Within ωB97M-V/SMD//B3LYP-D4, the TS1 structure on the aqueous-phase pathway for Ga–As scission of Ga(OH)₂(H₂O)-AsH₂ (a molecular model of GaAs) by the OH⁻ anion (1 further explicit water, etchant at 1 mol/L, hydrolysis; at this point: Ga-O forms and Ga-As breaks) is found to have a Ga-As WBO (bond to leaving group) of 0.17, a net atomic charge of the gallium centre from intrinsic atomic orbitals of 1.30 e, a q_IAO(leaving As) of -0.67 e and a WBI(Ga–O, forming) of 0.38.

Within ωB97M-V/SMD//B3LYP-D4, the intermediate in the aqueous cleavage of the Ga-As bond of Ga(OH)2(H2O)-AsH2 (a cluster model of GaAs) by water (2 further explicit waters, in pure water, hydrolysis; at this point: with the bond whole and no new group other than water on the metal) is found to have a Ga-As WBO (bond to leaving group) of 0.67, a net atomic charge of the gallium centre from intrinsic atomic orbitals of 1.21 e and a q_IAO(leaving As) of 0.39 e.